[DFT-LDA] InBiPBr, 2D slab (remark: doubtful): electron work function = 5.33 eV
[r2SCAN meta-GGA] TaSSe, 2D slab (remark: doubtful): electron work function = 5.83 eV
[PBE+D3] InPN2, 2D slab, two layers, parallel, N over In (remark: doubtful): electron work function = 4.15 eV
[DFT (PBEsol)] cobalt ditelluride, 2D slab, two layers, turned 180°, Te over Te: electron work function = 4.83 eV